Simulation summary

## Ba3In2PaO9 (space group P-3m1)
r²SCAN results
total magnetic moment per atom: 0.07 μB per atom

## SrIrF6 (space group C2/m)
r²SCAN results
hole effective mass along [10−1]: 8.9 m_0
hole mass transverse to that direction: 18 m_0

## CaMg9Ni3 (space group C2/m)
r²SCAN results
mean Bader atomic volume of calcium: 15.8 Å3
mean Bader atomic volume of magnesium: 10.4 Å3
mean Bader atomic volume of nickel: 46.7 Å3

## RbGeBr2Cl (space group P4/mmm)
r2SCAN+rVV10 results
effective mass of conduction electrons within the a–b plane: 0.14 m_0
me* along c: 0.95 m_0